Simulation summary

carbon-doped oxide (SiCOH) with one CH3 per Si (amorphous Si22C22O33H66 model), reaction Si-CH3 + HCl → Si-Cl + CH4 of one molecule with one Si-CH3 bond, at one 1.85 Å bond picked for a low transition state, with the attacked Si bonded to 2 O and 2 C, and the leaving C to 3 H and 1 Si at angles of 111°, 111° and 113° to the bond, with the molecule beside it, before it reacts by r2SCAN+rVV10 (remark: the glass is a bond-switching model) → Bader charge on the attacked Si atom 3.04 e, Bader charge on the leaving C atom -0.72 e, partial charge (Bader) on the molecule's Cl -0.39 e, AIM charge on the hydrogen atom being transferred 0.38 e
NF3 adsorbed on amorphous SiO2 functionalized with Si-CH3 groups at 4.1 per nm², coverage 0.69 per nm², reacted: split into CH3NF2 (with CH3 from the surface, unbound) and F (on Si), 1 F-N bond opened by rev-vdW-DF2//r2SCAN+rVV10 (remark: not checked against measurements; one small patch, and a learned potential made the glass; other products may be lower) → E_ads for reactive adsorption from the gas phase (negative if exothermic) -3.26 eV
ruthenium monoaluminide (space group Pm-3m, #221), freestanding [111]-oriented nanowire, 1.56 nm in diameter,, 74 atoms per repeat, as Al37Ru37 by RPBE on rescaled r2SCAN geometries (remark: this method missed its lab check on elements' work functions) → Φ 4.52 eV
low-density amorphous structure of InGaZnO4 at 5.24 grams per cubic centimetre, O atom (bonded to 2 Ga and 1 Zn; 2.74 Å from the defect) at an O vacancy (charge 0; the missing O was bonded to 1 Ga and 2 Zn; nearest metals Ga at 1.6 Å, Zn at 1.7 Å, Zn at 2.1 Å, Zn at 2.9 Å and Ga at 3.0 Å) by r2SCAN (remark: not checked against measurements; a learned potential made the glass; includes a lasting rearrangement of the glass; with the core hole its sign may differ) → initial-state contribution to the O 1s binding energy shift from the average over O atoms in the defect-free film 0.07 eV, O 1s BE shift (initial state only, same atom, defective minus pristine) -0.27 eV
N in place of O in the a-Al2O3 stack between TiN(001) electrodes, with an added 5.2 O/nm², 1.9 Å from the electrode's outer plane at interface 1, at a site bonded to 2 Al + 1 Ti, 8.6×10¹³ per cm² by HSE06 (remark: one site in one model) → number of electrons transferred from the defect to the electrode (Bader) -0.24, qB(N), the net Bader charge -1.81 e
amorphous oxide with a metal composition of In:Ga:Zn = 1:3:2, O atom (bonded to 3 Ga; 2.62 Å from the defect) at interstitial H (charge -1; as H on metal; nearest metals Ga at 1.6 Å, Ga at 2.5 Å, Zn at 2.8 Å, Zn at 2.9 Å and Zn at 3.4 Å) by LAK on r2SCAN geometries (remark: such values missed their lab check; a learned potential made the glass; usually not the lowest form at this charge; includes a lasting rearrangement of the glass) → ¹⁷O C_Q 6.10 MHz
NH2 + O → NH + OH reaction with all species adsorbed on Al/Sc-terminated Al3Sc(111) by r2SCAN+rVV10//rev-vdW-DF2 (remark: the same calculation in rev-vdW-DF2 missed its lab check) → transition-state energy relative to the separately adsorbed reactants 1.03 eV
amorphous oxide with a metal composition of In:Ga:Zn = 1:1:4, Zn atom (bonded to 4 O at 1.93 to 2.25 Å), defect-free, quenched sample 2 by HSE06 on r2SCAN geometries (remark: such values missed their lab check; a learned potential made the glass) → C_Q (e²qQ/h) of ⁶⁷Zn 28.0 MHz
S at the Ru(0001)/β-Si3N4(0001) coincidence interface, one solute atom per 1.58 nm², matched at 25:3 surface cells, rotated by 30°, Si3N4 strained by 2.6% and 2.6% by PBEsol (remark: not checked against measurements; an idealized interface, with no sites tried inside the Si3N4) → solute binding energy at the most stable site relative to a substitutional site in bulk Ru, negative if bound -2.59 eV
electron-induced heterolytic cleavage Co(O)H → CoH⁺ + O⁻ in the gas phase by ωB97M-V//ωB97X-D3(BJ) (remark: not checked against measurements; unsure, as CCSD(T) disagrees) → thermochemical threshold at 0 K 10.25 eV
β-trisilicon tetranitride, carbon-phosphorus pair (C_{Si}–P_{Si}), charge 0, spin 1/2, about C1 symmetry, nucleus: Si with 4 N at 1.75 to 1.78 Å, 2.99 Å from the atom with the most spin by DD-PBE0 on HSE06 geometries (remark: the isotropic part lacks core polarization) → ²⁹Si isotropic hf coupling (Axx + Ayy + Azz)/3 -65.6 MHz, anisotropic ²⁹Si hyperfine constant b (A∥ = a + 2b) -3.90 MHz
amorphous In-Ga-Zn oxide (In:Ga:Zn = 5:1:3), In atom (neighbours O at 2.15, 2.15, 2.23, 2.24 and 2.32 Å; nearest metal Ga at 2.98 Å; 2.12 Å from the defect) with the most spin in its sphere at an O vacancy (charge +1; the missing O was bonded to 2 In and 2 Zn; nearest metals Zn at 1.7 Å, In at 2.1 Å, In at 2.2 Å, Zn at 2.9 Å and Zn at 3.4 Å) by r2SCAN (remark: a learned potential made the glass; the structure isn't a minimum in HSE06; it may ionize in a larger cell; this form is never the stable one in HSE06) → s-projected atomic spin population (PAW sphere) 0.048 electrons, on-site p spin magnetisation within the PAW radius 0.035 electrons, nd↑ − nd↓ in the atom's PAW sphere 0.009 electrons
the aqueous oxidation of the Ge-Ge bond of GeF3-GeH3 (a cluster model of germanium) by H2O2, 3 further explicit waters, etchant at 1 mol/L, multistep oxidation by LC-ωPBE-D3(BJ)/SMD//B3LYP-D4 (remark: this method missed its lab check; no saddle was found, so a constrained structure stands in for it) → ΔG(TS3, Ge–O cleavage + H transfer) vs. separated reactants at 25 °C 68.2 kJ mol⁻¹
cleavage of the Ge–H bond in the SiGe cluster model Ge(SiH3)2F-H by aqueous F⁻, 3 further explicit waters, etchant at 1 mol/L, associative path by PBE0-D3(BJ)/SMD//B3LYP-D4 (remark: this method missed its lab check) → Gibbs free energy of association of the separated reactants into the reactant complex at 25 °C 31.1 kJ mol⁻¹, relative Gibbs free energy of TS1 (Ge-O bond forming and 2 H transfers, 25 °C, separated reactants set to zero) 60.7 kJ mol⁻¹, G(adduct intermediate) − G(separated reactants) at 25 °C 38.7 kJ mol⁻¹, Gibbs energy of the second transition state relative to the separated reactants (Ge-F forms, Ge-H breaks and 2 H transfers, 25 °C) 143.9 kJ/mol, Gibbs free energy change from the separated reactants to the product complex at 25 °C 16.2 kJ mol⁻¹
wurtzite AlN with Si on 6.25% of the cation sites and compensating vacancies on 2.08% of the cation sites, (0001) film at +1% biaxial strain, one quasi-random Al44Si3N48 cell by r2SCAN (remark: not checked against measurements) → a-axis lattice constant 3.129 Å, c-axis lattice parameter 4.945 Å
pristine (001) facet of monoclinic-phase WO3, ordered monolayer of the amine C18H39N (R-NH2 → RNH2*, R = octadecyl), 3.69 molecules per nm², 2 per cell by rev-vdW-DF2 → number of gauche torsions along the tails, Ng 0 per cell, mean count of surface attachment bonds 1 per molecule, avg. bond length, adsorbate N to substrate W 2.35 Å
bare (100)-oriented copper surface, ordered monolayer of the amine C4H11N (R-NH2 → RNH2*, R = butyl), 5.26 molecules per nm², 2 per cell by r2SCAN+rVV10 on rev-vdW-DF2 geometries (remark: this kind of calculation missed its lab check; such changes were mostly too negative) → work function difference (coated minus uncoated) -3.03 eV
vacuum-separated Hf0.5Zr0.5O2 (110) slab containing 8 cation layers and constructed from the monoclinic structure (space group P21/c), Hf and Zr in alternate planes, with 3 × (O replaced by NH) on each face per 38 Å² cell by one-shot HSE06 on r2SCAN+rVV10 orbitals and geometries (remark: this method missed its lab check; sensitive to the arrangement of H; the k-mesh can miss a band edge) → average bulk-referenced IP of the two surfaces 6.13 eV
gaseous Rh(CO)3, name: tricarbonylrhodium by ωB97M-V without VV10//ωB97X-D3(BJ) (remark: not checked against measurements) → isotropic static electronic polarizability 12.6 Å3
the aqueous cleavage of the Si-C bond of Si(OH)2F-CH2SiH3 (a cluster model of SiC or SiCO) by HF2⁻, 3 further explicit waters, etchant at 1 mol/L, associative path by ωB97M-V/SMD//B3LYP-D4 (remark: this method missed its lab check) → Gibbs free energy barrier at 25 °C (largest rise from the reactants or any preceding minimum) 135.0 kJ mol⁻¹, per-bond log10 TST rate (rate in s⁻¹) for 1 M etchant at T = 25 °C -10.9, Eyring log(k2/M⁻¹ s⁻¹) per bond at 25 °C and infinite dilution -10.9
single F atom adsorbed on the fcc Rh(110) surface in each periodic cell, 123 Å² surface cell by LAK + Boltzmann transport (remark: the same calculation in r2SCAN missed its lab check) → degree of diffuse electron scattering, 1 - p (0 when purely specular) 0.596, (ρ_film − ρ0)·t/2 for a thick film with two identical surfaces, averaged over current directions 3.54 μΩ cm nm, resistivity increase due to surface scattering times film thickness, per surface, for thick films carrying current along [1-10] 2.85 μΩ cm nm, resistivity increase due to surface scattering times film thickness, per surface, for thick films carrying current along [001] 4.24 μΩ cm nm, σ_diff per defect 8.9 Å², Δ(ρd) at 1 defect/nm², relative to the clean surface 0.53 μΩ cm nm
sapphire (aluminium oxide), zirconium-hydrogen pair (Zr_{Al}–H_{i}), charge -2, C3 symmetry, atom: the defect's H, with 1 Al and 1 Zr as neighbours by r2SCAN → on-site force constant along the stiffest axis (all other atoms fixed) 21.4 eV/Å², middle eigenvalue of the on-site force-constant matrix with all other atoms held fixed 4.54 eV/Å², on-site IFC (softest axis, other atoms fixed) 4.53 eV/Å², EZP(H) − EZP(D) in the harmonic approximation 83 meV
the gas-phase reaction HfF → Hf + F by ωB97M(2)//PBE0-D3(BJ) (remark: not checked against measurements; spin-orbit coupling is treated only roughly) → bond dissociation enthalpy at 298 K 650.8 kJ mol⁻¹
amorphous oxide with a metal composition of In:Ga:Zn = 1:1:2, O atom (bonded to 1 In and 3 Zn; 3.89 Å from the defect) at interstitial H (charge +1; as a hydroxyl; nearest metals Zn at 2.3 Å, In at 2.6 Å, In at 2.8 Å, Ga at 2.8 Å and Zn at 3.3 Å) by r2SCAN (remark: such values missed their lab check; a learned potential made the glass) → ¹⁷O C_Q 4.11 MHz, EFG tensor asymmetry 0.80
H at an interstitial site in amorphous In-Zn oxide (In:Zn = 1:3 at. ratio), 153-atom sample no. 6 by r2SCAN (remark: a learned potential made the glass; the activation energy is too high, to judge by measurements) → long-range migration enthalpy Em from the ground-state site, q = +1 1.56 eV
amorphous HfO2 with 6.7 OH per nm², reaction C4H9S* + H2 → BuSH + H* at a full inhibitor layer of butanethiol (bound by BuSH + OH* → C4H9S* + H2O; 3.3 per nm²), 1.19 nm² cell, gas at 10 Pa by transition-state theory on ωB97M-V//r2SCAN+rVV10 (remark: r2SCAN+rVV10 missed its lab check on layers' densities and losses; one patch of a glass that a learned potential made) → log10(net TOF / s⁻¹) at 150 °C, without competing reactions -19.7, log10(net TOF / s⁻¹) at 250 °C, without competing reactions -15.4, log10(net TOF / s⁻¹) at 350 °C, without competing reactions -12.5, log10(net TOF / s⁻¹) at 450 °C, without competing reactions -10.3
organosilicate glass (SiCOH) with CH2 as a quarter of its bridges (modelled as Si32C16O48H32), reaction Si-O + HCl → Si-Cl + H-O of one molecule with one Si-O bond, at one 1.63 Å bond picked for a low transition state, with the attacked Si bonded to 2 O and 2 C, and the leaving O to 2 Si at an angle of 134° to the bond, at the transition state by r2SCAN+rVV10 (remark: the glass is a bond-switching model; the attacked bond doesn't fully break) → Bader charge on the attacked Si atom 2.93 e, Bader charge on the leaving O atom -1.51 e, partial charge (Bader) on the molecule's Cl -0.76 e, AIM charge on the hydrogen atom being transferred 0.66 e
phosphosilicate glass (PSG) with P:Si = 1:8 (Si32P4O74 model), one NO molecule, at one cell's bottleneck, in a ring of 12 Si, 1 P and 13 O atoms, centred 2.22 Å from the nearest atom of the undisturbed glass, closest contact O to O 2.51 Å by rev-vdW-DF2 on r2SCAN+rVV10 geometries (remark: not checked against measurements; the glass is a bond-switching model; the search can miss sites where the gas takes an electron or reacts) → percolation barrier for permeation through the glass, measured from the free gas 0.74 eV, overall diffusion barrier along the optimal minimum-energy path (MEP) through the glass, referenced to the lowest-energy site 1.05 eV
the reaction CH3CH* → CH2CH* + H* on Al-terminated Al3Ti(110) by optB88-vdW//rev-vdW-DF2 (remark: not checked against measurements) → ΔE_rxn (species adsorbed separately) 0.47 eV
aluminium nitride (space group P6_3mc, #186), struck Al lattice atom, wurtzite structure, bonded to 4 N, 192-atom cell at 0 K, kicked about 3° off the line of one of its bonds, away from that neighbour, 67° from pointing at a bonded neighbour, 72° from the c axis, on a line that passes 1.3 Å from the Al atom 4.2 Å ahead, one trajectory after a recoil of 29.7 eV by r2SCAN molecular dynamics → instantaneous KE of the primary recoil (t = 3.86 fs) 27.60 eV, instantaneous KE of the primary recoil (t = 5.42 fs) 26.27 eV, instantaneous KE of the primary recoil (t = 7.02 fs) 24.83 eV, instantaneous KE of the primary recoil (t = 11.18 fs) 20.30 eV, instantaneous KE of the primary recoil (t = 16.74 fs) 14.12 eV, instantaneous KE of the primary recoil (t = 24.63 fs) 6.13 eV
F_O in amorphous In-Zn oxide (In:Zn = 1:1), at an O site originally bonded to Zn at 1.95 Å, In at 2.05 Å, In at 2.11 Å, Fermi level at the conduction band minimum, against ½F2 and ½O2 by r2SCAN (remark: a learned potential made the glass; not checked against measurements; one site in one model) → E^f (q = +1) -1.40 eV
aqueous etch step in which H2O, aided by H3PO4, breaks the Si-N bond of Si(OH)-NH at one corner of the silicon nitride model cage Si4(NH)6 with H on the other corners, 3 further explicit waters, etchant at 1 mol/L, associative path by ωB97M-V/SMD//B3LYP-D4 (remark: this method missed its lab check) → ΔE_elec of the adduct intermediate Int3 vs. separated reactants -102.1 kJ mol⁻¹, electronic energy of the fourth transition state relative to the separated reactants (2 H transfers) -80.5 kJ/mol, electronic energy of the fourth intermediate (an adduct) with respect to the isolated reactants -102.6 kJ mol⁻¹, ΔEel(INT5, adduct) vs. separated reactants -95.6 kJ mol⁻¹, electronic energy of the sixth transition state relative to the separated reactants (Si-N breaks) -87.5 kJ/mol, E_elec(PC) rel. to isolated reactants -180.3 kJ mol⁻¹